First-principles data

We ran PBE0@PBE on ordered Al₀.₂₅Ga₀.₇₅As (space group P1, triclinic) (Cm site ordering, fraction of unlike pairs = 42%) and found that its theoretical band gap Eg is 2.2 eV. Experimentally, Al0.25Ga0.75As (alloy, F-43m) has a band gap of 1.81 eV (film, 300 K, direct, reflectivity). When In5AlP6 (space group P-4m2) (+2.4% uniaxial strain along [001], other dimensions held) is calculated with DFT (PBE), the hole effective mass (harmonic mean over directions) is 0.128 m₀, the strain energy per atom is 4.131 meV per atom and the σ (uniaxial, tension positive) is 2.160 GPa. When NiAuPb4 (space group I422) is calculated with DFT (PBEsol), the mean atomic volume is 23 Å³ per atom. When BaTiN₂ (space group P-6m2, hexagonal) is calculated with DFT (PBEsol) (remark: doubtful: it relaxed to a cell whose proportions differ from the given one's by over 8%), the formation energy per atom is 0.1 eV per atom.